Task: estimate the ωB97M-V/C-PCM//B3LYP-D4 result for F⁻-assisted hydrolysis of the Si–Ge bond in SiH2(GeH3)-GeH3 (SiGe cluster model) in aqueous solution (3 more waters included explicitly, 1 mol dm⁻³ etchant, proceeds directly with no adduct) (remark: this method missed its lab check; ωB97M-V's barriers for Ge and SiGe are far above those from measured etch rates).
Answer: Gibbs energy barrier at 25 °C (largest rise from the reactants or any minimum reached first) 80.4 kJ/mol and log10 of the Eyring rate per bond in s⁻¹ (25 °C, 1 mol/L of etchant) -1.3

Q: What does r²SCAN+rVV10 give for a neutral As atom on Si's site in clean 2×1 Si(001) with all top-layer sites occupied by germanium (surface supercell of 2.36 nm²) (remark: this method missed its lab check; may include the trapping of the dopant's carrier)?
A: The segregation energy from the ninth atomic layer to the second atomic layer (negative if favourable) is -0.48 eV, the segregation energy from the ninth atomic layer to the third atomic layer (between the dimer rows) (negative if favourable) is -0.14 eV, the segregation energy from the ninth atomic layer to the third atomic layer (under a dimer row) (negative if favourable) is -0.31 eV, the segregation energy from the ninth atomic layer to the fourth atomic layer (between the dimer rows) (negative if favourable) is -0.17 eV, the segregation energy from the ninth atomic layer to the fourth atomic layer (under a dimer row) (negative if favourable) is -0.36 eV and the segregation energy from the ninth atomic layer to the sixth atomic layer (negative if favourable) is -0.12 eV.

Task: estimate the HSE06-D3(BJ)//r²SCAN+rVV10 result for the reaction HCOOH → O2CH* + H* (by O-H scission, opening one of the surface's Si-O bonds) on a-SiO2 slab with 4.1 surface OH per nm² (supercell area of 1.45 nm²) (remark: r2SCAN+rVV10 missed its lab check on barriers; a lower path may exist; one patch of a glass that a learned potential made; the slab has a lower form).
Answer: activation barrier (from the adsorbed state) 1.29 eV and transition-state energy (relative to the separated reactants) 0.39 eV

Task: estimate the r²SCAN+rVV10 result for trimethylaluminium adsorbed on a full inhibitor layer of bis(dimethylamino)dimethylsilane (bound by SiMe2(NMe2)2 → SiC4H12N* + C2H6N*; 1.3 per nm²), less one molecule per cell, on pristine W(110) (supercell area of 1.48 nm²) (remark: not checked against measurements).
Answer: molecular adsorption energy (negative if bound) -2.19 eV

Q: What does optB88-vdW//rev-vdW-DF2 give for SiH2CH3 on Si-terminated C54-TiSi2(111) (remark: the same calculation in rev-vdW-DF2 missed its lab check)?
A: The formation energy (against CH4(g), SiH4(g) and H2(g)) is -0.25 eV.

Task: estimate the r2SCAN result for the (-212) twin boundary in monoclinic HfO2 (remark: not checked against measurements; the cut leaves faces that lie above the crystal's plain ones; may depend on the cell's size).
Answer: work of separation 2.01 J/m²

Q: What does HSE06-D3(BJ)//r²SCAN+rVV10 with a ωB97M-V cluster correction give for the etch step (*Si)2SiCl2 + Cl(g) → (*Si)SiCl3 + *Si• (Cl• breaking the Si-Si back bond; once the site has reacted with 1 Cl2) on mono-Cl-terminated Si(100)-(2×1) (one Cl bonded to each dimer atom) (cell area 1.18 nm²) (remark: not checked against measurements; includes the strain of a crowded layer; without the halogen atom's spin-orbit coupling)?
A: The adsorption energy before reaction (negative if bound) is -0.13 eV.

Q: What does DD-PBE0 on r²SCAN+rVV10 geometries give for TiO2 (rutile) ((111) epi layer, imposed strain = 50% of the fully clamped value on WO2, sp. gr. C2/c) (remark: not checked against measurements)?
A: The calculated band gap is 3.19 eV.

Task: estimate the r2SCAN result for a defect pair of the F interstitial and the H interstitial in zinc blende SiGe (No. 216) (chemically ordered alloy, defect charge 0) (remark: such values missed their lab check; one k-point can split like atoms by about 0.3 eV; the frozen core may make Si's shifts 10 to 20% too large).
Answer: initial-state Si 2p binding-energy shift from the perfect crystal (one atom 0.0 Å from the defect's centre) 0.50 eV, initial-state Si 2p binding-energy shift from the perfect crystal (mean over 3 atoms 3.5 Å from the defect's centre) -0.06 eV and initial-state Si 2p binding-energy shift from the perfect crystal (mean over 3 atoms 4.5 Å from the defect's centre) 0.08 eV

Q: What does LAK + Landauer transport give for the 78.6° [110] (0 0 1)/(-7 7 2) asymmetric tilt grain boundary in CsCl-type NiAl (remark: the same calculation in r2SCAN missed its lab check on pure metals' clean boundaries)?
A: The specific resistance is 0.791 fΩ m², the mean electron reflection probability (incident from the (0 0 1) grain) is 42.4 %, the mean electron reflection probability (incident from the (-7 7 2) grain) is 46.2 % and the Landauer conductance per area is 0.5602 ×10¹⁵ S/m².

Task: estimate the ωB97M-V//r²SCAN+rVV10 result for ZrCl4 adsorbed on fluorinated rutile TiO2(110), with 5.2 terminal F and 5.2 bridging F per nm² (coverage 0.87 per nm², intact) (remark: not checked against measurements; depends on the slab's thickness; the surface is metastable, as it has a lower form).
Answer: adsorption energy (negative if bound) -0.71 eV

Task: estimate the optB86b-vdW result for a parallel heterobilayer of CdBr2 on InSe with AbbA CaB stacking (stacking notation starts at the bottom, capitals mark anions, common in-plane lattice imposed on the layers) (remark: not checked against measurements; sensitive to the choice of valence shells).
Answer: energy relative to AbbA BcA stacking -0.51 meV per unit cell and interlayer spacing between the facing atomic planes 3.096 Å

Task: estimate the r2SCAN result for wz-GaN with a cation-site La concentration of 33.3% ((0001) growth plane, +2% biaxial strain, one quasi-random Ga32La16N48 simulation cell, free of domain walls) (remark: not checked against measurements).
Answer: piezoelectric constant e31 -0.80 C/m², piezoelectric constant e15 -0.52 C/m² and piezoelectric constant e31,f of a clamped film -1.30 C/m²

Q: What does r2SCAN give for a Ga atom (bonded to 4 O; 2.44 Å from the defect) at interstitial H (charge -1; as a hydroxyl; nearest metals Ga at 2.4 Å, Zn at 2.5 Å, Zn at 2.6 Å, Zn at 2.7 Å and Ga at 2.9 Å) in amorphous 1:3:6 indium-gallium-zinc oxide (remark: not checked against measurements; a learned potential made the glass; metals trap two of the electrons, and in HSE06 such forms are almost never as stable as charge +1; includes a lasting rearrangement of the glass; without the cell's charged background, about 0.2 eV higher per unit of positive charge; with the core hole its sign may differ)?
A: The initial-state Ga 1s binding-energy shift (relative to its element's mean in the defect-free film) is -0.17 eV and the initial-state Ga 1s binding-energy shift (relative to the same atom without the defect) is 0.01 eV.

Task: estimate the (RPA+rSE)@PBEsol//r²SCAN+rVV10 result for the reaction NH2(surface) + HBr(g) → Br(surface) + NH3(g) on AlN(0001) with 75% of the surface Al atoms terminated by NH2 and 25% by NH3, after replacement of 1.0 NH2/nm² with Br (cell area 1.00 nm²) (remark: not checked against measurements; the polar slab has an unscreened field).
Answer: mean reaction energy (from zero up to this coverage) -0.94 eV

Q: What does B2GP-PLYP-D3(BJ)//ωB97X-D3(BJ) give for O⁻ formation from gaseous SeOF by electron-induced ion-pair dissociation, leaving SeF⁺ (remark: not checked against measurements)?
A: The thermochemical threshold energy at 0 K is 12.66 eV.

Q: What does rev-vdW-DF2 give for substitutional point defect Cr_N in an unsupported h-BN monolayer (remark: the conduction band edge is a weakly bound state; such values missed their lab check)?
A: The transition level below conduction band (+2/+1) is 6.11 eV, the transition level below conduction band (+1/0) is 3.72 eV and the transition level below conduction band (0/-1) is 0.88 eV.

Q: What does ωB97M-V//ωB97X-D3(BJ) give for gaseous Htriaz (name: 1,3-diisopropyltriazene)?
A: The vertical ionization energy is 8.57 eV.

Q: What does rev-vdW-DF2 give for the reaction AlH(CH3CH(CH3)O)* → AlH* + CH3CH(CH3)O* on Al-terminated γ-TiAl(110) (remark: this method missed its lab check)?
A: The activation barrier from the adsorbed reactant is 0.52 eV.

Q: What does r²SCAN+rVV10 give for InCl3 on clean Ir(111) (associative (non-dissociative) adsorption at 0.98 nm⁻²) (remark: at best metastable, as a reacted form is lower in r2SCAN+rVV10)?
A: The net Bader charge on the adsorbate is -0.22 e and the work function change on adsorption is 0.46 eV.

Task: estimate the harmonic transition-state theory on r²SCAN+rVV10//rev-vdW-DF2 result for Co(C2H5)Cl(ads) → CoCl(ads) + C2H5(ads) on Co(0001) (remark: the same calculation in rev-vdW-DF2 missed its lab check on barriers).
Answer: log10 of the forward rate constant in s⁻¹ (200 °C) 8.0, log10 of the forward rate constant in s⁻¹ (300 °C) 8.9, log10 of the forward rate constant in s⁻¹ (400 °C) 9.5 and log10 of the backward rate constant in s⁻¹ (300 °C, per site at unit coverages) 8.5

Task: estimate the r2SCAN result for the Mg solute–vacancy exchange jump into a neighboring Ru site of ruthenium (Ru) (No. 194) (jump distance 2.64 Å, fractional displacement (0.33, 0.67, 0.5)) (remark: not checked against measurements).
Answer: energy barrier 0.70 eV

Q: What does r²SCAN-D4//ωB97X-D3(BJ) give for the gas-phase ion-pair formation e⁻ + Ti(tBu)Cl3 → TiCl3⁻ + tBu⁺ + e⁻ (remark: not checked against measurements)?
A: The thermochemical threshold energy at 0 K is 6.92 eV.

Q: What does r²SCAN+rVV10 give for Li/In co-substituted wurtzite ZnO with cation-site fractions of 16.7% Li and 16.7% In (0 GPa, Zn32Li8In8O48 quasirandom supercell, single configuration)?
A: The mean Born effective charge of O (perpendicular to c) is -2.04 e and the mean Born effective charge of O (along c) is -2.11 e.

Q: What does r2SCAN give for interstitial N in NiSi (Pnma) (remark: not checked against measurements)?
A: The formation energy relative to that of N's most stable site (extreme Ni-rich limit, where a native defect costs no energy) is 0.00 eV, the formation energy relative to that of N's most stable site (extreme Si-rich limit, where a native defect costs no energy) is 1.81 eV and the formation energy relative to that of N's most stable site (chemical potentials midway between their two extremes) is 0.76 eV.

Q: What does LAK on r²SCAN geometries give for an O atom (bonded to 2 In and 2 Zn; 3.63 Å from the defect) at interstitial H (charge -1; as a hydroxyl; nearest metals In at 2.6 Å, In at 2.8 Å, Zn at 2.8 Å, In at 2.9 Å and Zn at 3.0 Å) in amorphous 4:2:3 indium-gallium-zinc oxide (remark: such values missed their lab check; a learned potential made the glass; it may ionize in a larger cell; metals trap two of the electrons, and in HSE06 such forms are almost never as stable as charge +1; the sign means little, as η is near 1)?
A: The quadrupole coupling C_Q of ¹⁷O is 2.35 MHz.

Q: What does B2GP-PLYP-D3(BJ)//ωB97X-D3(BJ) give for Cl⁻ formation from gaseous MoOCl by electron-induced ion-pair dissociation, leaving MoO⁺ (remark: not checked against measurements; a ground state's spin is unsure)?
A: The thermochemical threshold energy at 0 K is 8.67 eV.

Task: estimate the r²SCAN ΔSCF result for an O atom (of a hydroxyl; neighbours Ga at 1.83 Å (which has 4 O), In at 2.16 Å (6 O); H at 0.979 Å; 0.98 Å from the defect) at interstitial H (charge -1; as a hydroxyl; nearest metals Ga at 2.3 Å, In at 2.6 Å, Ga at 2.7 Å, In at 3.0 Å and Ga at 3.5 Å) in amorphous In-Ga-O with In:Ga = 2:1 (remark: a learned potential made the glass; it may ionize in a larger cell; metals trap two of the electrons, and in HSE06 such forms are almost never as stable as charge +1; includes a lasting rearrangement of the glass; without the cell's charged background, about 0.2 eV higher per unit of positive charge).
Answer: core-level O 1s binding-energy shift (relative to its element's mean in the defect-free film) 2.07 eV

Q: What does PBE0-D3(BJ)//ωB97X-D3(BJ) give for the gas-phase dissociative electron attachment e⁻ + Ir(MeCp)2 → Ir(MeCp) + MeCp⁻ (remark: not checked against measurements)?
A: The thermochemical threshold energy at 0 K is 3.06 eV.

Q: What does rev-vdW-DF2 give for Rh3P2 (No. 115) (remark: not checked against measurements; has imaginary modes)?
A: The harmonic enthalpy of formation at 298 K (from solid Rh and black phosphorus) is -0.663 eV/atom.

Task: estimate the PBEsol result for the perovskite phase of SrTiO3 ((111) epilayer, biaxial strain 0%, SG Cc) (remark: not checked against measurements; its symmetry isn't settled).
Answer: strain energy relative to the stress-free cell 0.0 meV per formula unit and mean in-plane stress (positive if tensile) -0.2 GPa

Task: estimate the DD-r²SCAN result for a defect pair of a Hf dopant on an In site and an O interstitial in IGZO (InGaZnO4) (No. 10) (ordered cations, ground-state configuration in each charge state) (remark: the supercell may bias an open shell's anisotropy; not checked against measurements).
Answer: slope of the formation energy with tensile biaxial strain in the (001) plane (charge +2, Fermi level at the valence band top) 126 meV/% and slope of the formation energy with tensile strain under uniaxial stress along [100] (charge +2, Fermi level at the valence band top) -18 meV/%